First-principles data

freestanding HfO₂ membrane with (101) faces and 6 cation layers, derived from the tetragonal P42/nmc polymorph, hkl with respect to a = 3.6 Å, b = 3.6 Å, c = 5.2 Å, both faces with 2 adsorbed H₂O, 2 Gd on Hf sites and 1 O vacancy per 45 Å² supercell, dopants at the film centre | r2SCAN+rVV10 (remark: not checked against measurements; the doped film is only metastable) | mean effective coordination number of Gd: 7.65 | mean bond length of Gd: 2.352 Å | mean Bader charge of Gd: 2.13 e | shortest distance from Gd to Gd: 3.72 Å | shortest distance from Gd to O vacancy: 4.06 Å | mean change in the bond vectors far from the dopants: 0.14 Å